a-HfO2 (6.7 OH/nm²), reaction AlMe3 → AlMe2* + Me* (AlMe3 = trimethylaluminium), 1.19 nm² cell, gas at 10 Pa by transition-state theory on optB88-vdW//r2SCAN+rVV10 (remark: r2SCAN+rVV10 missed its lab check on sticking probabilities; one patch of a glass that a learned potential made; the product can fall back, so it assumes a further step that takes 1 s; with estimated vibrations) -> log10 of the net rate per site in s⁻¹ at 150 °C, ignoring competing reactions 0.4, log10 of the net rate per site in s⁻¹ at 250 °C, ignoring competing reactions -0.4, log10 of the net rate per site in s⁻¹ at 350 °C, ignoring competing reactions -2.7, log10 of the net rate per site in s⁻¹ at 450 °C, ignoring competing reactions -4.4
a-SiO2 (4.1 OH/nm²), reaction O-H* + HfCpCl3 → O-HfCl3* + CpH (HfCpCl3 = trichloro(cyclopentadienyl)hafnium), 1.45 nm² cell, gas at 10 Pa by transition-state theory on r2SCAN+rVV10 (remark: this method missed its lab check on sticking probabilities; includes a surface proton's move; one patch of a glass that a learned potential made; the adsorbed and transition states count from slightly different forms of the surface; the reference surface relaxed to a lower form; the slab has a lower form; with estimated vibrations) -> log10 of the net rate per site in s⁻¹ at 150 °C, ignoring competing reactions -2.3, log10 of the net rate per site in s⁻¹ at 250 °C, ignoring competing reactions -2.4, log10 of the net rate per site in s⁻¹ at 350 °C, ignoring competing reactions -2.4, log10 of the net rate per site in s⁻¹ at 450 °C, ignoring competing reactions -2.4
amorphous Si3N4 with 4.3×10¹⁴ cm⁻² NH2 and 4.3×10¹⁴ cm⁻² NH, reaction [C2H3O2]* + Hf(NEtMe)4 → NEtMe* + [C2H3O2]Hf(NEtMe)3 (Hf(NEtMe)4 = tetrakis(ethylmethylamido)hafnium) at a full inhibitor layer of acetic acid (bound by AcOH + NH2* → C2H3O2* + NH3; 4.3 per nm²), less one molecule per cell,, 1.16 nm² cell, gas at 10 Pa by transition-state theory on rev-vdW-DF2//r2SCAN+rVV10 (remark: not checked against measurements; crowded by its periodic images; from a constrained structure, not a true saddle; its edge-sharing tetrahedra may be unusually reactive; one patch of a glass that a learned potential made; the slab has a lower form; with estimated vibrations) -> log10 of the net rate per site in s⁻¹ at 150 °C, ignoring competing reactions -19.9, log10 of the net rate per site in s⁻¹ at 250 °C, ignoring competing reactions -17.1, log10 of the net rate per site in s⁻¹ at 350 °C, ignoring competing reactions -15.2
a-Al2O3 (7.2 OH/nm²), reaction O-H* + GaCl3 → O-GaCl2* + HCl, 1.11 nm² cell, gas at 10 Pa by transition-state theory on ωB97M-V//r2SCAN+rVV10 (remark: r2SCAN+rVV10 missed its lab check on sticking probabilities; includes a surface proton's move; one patch of a glass that a learned potential made; other bonds change too; the saddle covers only part of the step; the slab has a lower form; with estimated vibrations) -> log10 of the net rate per site in s⁻¹ at 150 °C, ignoring competing reactions -4.6, log10 of the net rate per site in s⁻¹ at 250 °C, ignoring competing reactions -1.5, log10 of the net rate per site in s⁻¹ at 350 °C, ignoring competing reactions 0.7, log10 of the net rate per site in s⁻¹ at 450 °C, ignoring competing reactions 2.2
bare Cu(111) slab, reaction HfCp(NMe2)3 → C11H22HfN3* + H* (by C-H scission; HfCp(NMe2)3 = (cyclopentadienyl)tris(dimethylamido)hafnium) at a full inhibitor layer of pyrrole (bound by pyrrole → C4H4N* + ½ H2; 4.0 per nm²), less one molecule per cell,, 1.48 nm² cell, gas at 10 Pa by transition-state theory on rev-vdW-DF2//r2SCAN+rVV10 (remark: not checked against measurements; a product has no bond to the surface, and might desorb; assumes that the H is carried off; with estimated vibrations) -> log10 of the net rate per site in s⁻¹ at 150 °C, ignoring competing reactions 1.5, log10 of the net rate per site in s⁻¹ at 250 °C, ignoring competing reactions 0.7, log10 of the net rate per site in s⁻¹ at 350 °C, ignoring competing reactions 0.2
bare Mo(110) slab, reaction MoCl5 → MoCl4* + Cl* at a full inhibitor layer of (dimethylamino)trimethylsilane (bound by SiMe3(NMe2) → SiC5H14N* + ½ H2; 2.0 per nm²), less one molecule per cell,, 1.54 nm² cell, gas at 10 Pa by transition-state theory on optB88-vdW//r2SCAN+rVV10 (remark: not checked against measurements; an upper limit; with estimated vibrations) -> log10 of the net rate per site in s⁻¹ at 250 °C, ignoring competing reactions 4.1, log10 of the net rate per site in s⁻¹ at 400 °C, ignoring competing reactions 4.1, log10 of the net rate per site in s⁻¹ at 550 °C, ignoring competing reactions 4.0
pristine (100) surface of TiN, reaction Ru(EtCp)(dmpd) → C14H19Ru* + H* (by C-H scission, with the H going to the surface's N; Ru(EtCp)(dmpd) = (2,4-dimethylpentadienyl)(ethylcyclopentadienyl)ruthenium), 1.16 nm² cell, gas at 10 Pa by transition-state theory on r2SCAN+rVV10 (remark: this method missed its lab check on sticking probabilities; the product can fall back, so it assumes a further step that takes 1 s; with estimated vibrations) -> log10 of the net rate per site in s⁻¹ at 150 °C, ignoring competing reactions -9.0, log10 of the net rate per site in s⁻¹ at 250 °C, ignoring competing reactions -9.9, log10 of the net rate per site in s⁻¹ at 350 °C, ignoring competing reactions -10.5, log10 of the net rate per site in s⁻¹ at 450 °C, ignoring competing reactions -10.9
bare Ru(0001), reaction CoCp(CO)2 → Co(C5H5)(CO)* + CO* (CoCp(CO)2 = dicarbonyl(cyclopentadienyl)cobalt) at a full inhibitor layer of aniline (bound by aniline → C6H6N* + ½ H2; 1.9 per nm²), 1.57 nm² cell, gas at 10 Pa by transition-state theory on rev-vdW-DF2//r2SCAN+rVV10 (remark: not checked against measurements; its electronic state is in doubt; the product can fall back, so it assumes a further step that takes 1 s; with estimated vibrations) -> log10 of the net rate per site in s⁻¹ at 150 °C, ignoring competing reactions 4.3, log10 of the net rate per site in s⁻¹ at 250 °C, ignoring competing reactions 4.2, log10 of the net rate per site in s⁻¹ at 350 °C, ignoring competing reactions 3.9
bare W(110) slab, reaction Hf(NMe2)4 → C8H23HfN4* + H* (by C-H scission; Hf(NMe2)4 = tetrakis(dimethylamido)hafnium) at a full inhibitor layer of methanethiol (bound by MeSH → CH3S* + ½ H2; 8.1 per nm²), 1.48 nm² cell, gas at 10 Pa by transition-state theory on rev-vdW-DF2//r2SCAN+rVV10 (remark: not checked against measurements; a product has no bond to the surface, and might desorb; with estimated vibrations) -> log10 of the net rate per site in s⁻¹ at 150 °C, ignoring competing reactions -39.7, log10 of the net rate per site in s⁻¹ at 250 °C, ignoring competing reactions -33.4, log10 of the net rate per site in s⁻¹ at 350 °C, ignoring competing reactions -29.1
a-TiO2 (4.1 OH/nm²), reaction O-H* + HfCl4 → O-HfCl3* + HCl at a full inhibitor layer of butylphosphonic acid (bound by BuPO3H2 + OH* → PC4H10O3* + H2O; 3.4 per nm²), less one molecule per cell,, 1.46 nm² cell, gas at 10 Pa by transition-state theory on r2SCAN+rVV10 (remark: not checked against measurements; from a constrained structure, not a true saddle; one patch of a glass that a learned potential made; the products lie above the transition state; the reference layer relaxed to a lower form; with estimated vibrations) -> log10 of the net rate per site in s⁻¹ at 150 °C, ignoring competing reactions -14.8, log10 of the net rate per site in s⁻¹ at 250 °C, ignoring competing reactions -9.4, log10 of the net rate per site in s⁻¹ at 350 °C, ignoring competing reactions -7.3